First-principles data

Formula	Symmetry	System	Method	Remark	Result
HfTi3C4	Cmmm	cell parameters taken from NbTi3C4	GGA-PBEsol	-	bulk resistivity at room temperature 12.5 μΩ-cm
Ba2SiGeO6	P2_1	-	MS0	-	calculated lowest direct bandgap 4.752 eV
CS2	Pa-3	-	DFT-LDA	-	lowest ω_opt(Γ) (< 0 if imaginary) 44.46 1/cm
WNi2Al	P4/mmm	-	r2SCAN-L	-	D(E) averaged from about 0.2 eV below to about 0.2 eV above EF 0.893 states/eV per atom; Fermi-surface average of vF 3.504 10⁵ m/s
LaLuY2O6	Pm	-	HSE06+BSE	-	index of refraction at 589 nm (excitons included) 2.148
Pb4Hg2Se2TeS3	C2	-	GGA-PBEsol	doubtful: the gap is so narrow that the bands may be inverted	electron effective mass m* 0.26 mₑ
Ca3Ag2Cu	Cmmm	-	BEEF-vdW	-	mean atomic volume 25.7 A^3/atom
Cs2PbBrCl2I	Imm2	-	r2SCAN meta-GGA	-	mean shortest distance from Cl to any other atom 2.816 Å